PET-OMat-S (machine-learned potential) run on ordered In₀.₅AlGa₀.₅O₃ (space group No. 146), neutral In-site vacancy, 40-atom supercell, elemental reference states finished: formation energy = 7.29 eV